compound  space group  case  functional  remark  result
Co(CO)(NO) on Al/Co-terminated CoAl(110)  -  -  optB88-vdW//rev-vdW-DF2  the same calculation in rev-vdW-DF2 missed its lab check  ΔE$_{form}$, energy zero set by solid Co and CH$_4$, H$_2$O, NH$_3$ and H$_2$ gases 2.92 eV
gas-phase dissociative ionization e⁻ + dmp → CH2NMe2 + C2H4⁺ + 2 e⁻  -  parent molecule: 3-dimethylaminopropyl radical  PBE0-D3(BJ)//ωB97X-D3(BJ)  not checked against measurements  thermochemical onset at 0 K 10.94 eV
Al$_3$Ru$_2$  I4/mmm  substitutional cobalt on the aluminum site (Co$_{\mathrm{Al}}$), the 4e Al site  PBEsol  not checked against measurements  ΔE$_f$ relative to the most stable Co site (Ru-rich limit set by E$_f$ = 0 for a native defect) 0.00 eV; ΔE$_f$ relative to the most stable Co site (Al-rich limit set by E$_f$ = 0 for a native defect) 2.84 eV; ΔE$_f$ relative to the most stable Co site (midpoint chemical potentials) 1.02 eV
amorphous HfO2 with 6.7 OH per nm²  -  tetrakis(ethylmethylamido)hafnium adsorbed on a full inhibitor layer of bis(dimethylamino)dimethylsilane (bound by SiMe2(NMe2)2 + H* → SiC4H12N* + C2H7N; 1.7 per nm²), less one molecule per cell,, 1.19 nm² cell  optB88-vdW//r²SCAN+rVV10  not checked against measurements; crowded by its periodic images; one patch of a glass that a learned potential made  molecular ΔE$_{ads}$ (negative for binding) -1.85 eV
clean TiN(100)  -  C atom (bonded to 2 H, C and S) of intact adsorbed HexSH, coverage 0.86 per nm²  RPBE ΔSCF on r²SCAN+rVV10 geometries  its lab check passed, but had no case like this; the hole is probably overscreened in this small cell  BE(C 1s) relative to the Fermi edge with single-line experimental calibration 286.40 eV
amorphous InGaZnO4 of low density (4.75 g/cm³)  -  O atom (bonded to 1 In, 1 Ga and 2 Zn; 3.38 Å from the defect) at an O vacancy (charge +2; the missing O was bonded to 1 Ga and 2 Zn; nearest metals Ga at 2.5 Å, Zn at 2.8 Å, Zn at 2.9 Å, In at 3.0 Å and Ga at 3.7 Å)  HSE06 on r²SCAN geometries  such values missed their lab check; a learned potential made the glass  ¹⁷O quadrupole coupling constant (C_Q) 2.04 MHz
reaction MoCpCl2* → MoCl2* + (Cp)* on Mo(110)  -  -  RPBE//rev-vdW-DF2  only an estimate, as no saddle converged  E$_a$ from the adsorbed reactant 1.11 eV
perovskite SrTiO3 with 4 Ca for Sr in 8 formula units  -  one quasi-random cell, (001) film at +3% biaxial strain, space group Pm  HSE06 on r²SCAN+rVV10 geometries  not checked against measurements; for one orientation of the dopants  calculated energy gap 4.02 eV
In-Ga-Zn oxide (amorphous, 2:1:2 metal atomic ratio)  -  O atom (bonded to 1 In and 2 Ga at 1.78 to 2.15 Å), defect-free, quenched sample 4  LAK on r²SCAN geometries  such values missed their lab check; a learned potential made the glass  ¹⁷O quadrupole coupling constant (C_Q) 4.05 MHz
amorphous oxide of In and Zn in the atomic ratio 1:3  -  O atom (bonded to 1 In and 3 Zn; 2.80 Å from the defect) at interstitial H (charge +1; as a hydroxyl; nearest metals Zn at 2.5 Å, Zn at 2.5 Å, Zn at 2.6 Å, Zn at 2.6 Å and Zn at 2.6 Å)  r2SCAN  not checked against measurements; a learned potential made the glass; includes a lasting rearrangement of the glass; without the cell's charged background, about 0.2 eV higher per unit of positive charge; with the core hole its sign may differ  O 1s XPS binding energy shift (initial-state approximation) referenced to the mean of all O sites in the defect-free film 0.02 eV; initial-state O 1s core-level shift (CLS) from the same atom's binding energy in the pristine structure 0.24 eV
Hf(OtBu)4 adsorbed on β-Si3N4(0001) with 6.0 F and 6.0 NH per nm²  -  coverage 0.67 per nm², intact  r²SCAN+rVV10  -  minimum non-bonding separation of adsorbate H from surface F 2.36 angstrom; largest Hf-O bond length change upon adsorption 0.029 angstrom; largest C-O bond length change upon adsorption 0.012 angstrom
bare alpha-Al$_2$O$_3$(0001)  -  ligand transfer O* + COCl2 → O-COCl* + Cl*, which hands Cl to a top Al atom (originally bonded to 3 O), 1.37 nm² cell  HSE06-D3(BJ)//r²SCAN+rVV10  not checked against measurements  adsorption energy before reaction (negative if bound) -1.05 eV; reaction energy with the separated reactants as the zero of energy -2.44 eV; E$_{rxn}$ at the lowest-energy site found, separated reactants → product -2.52 eV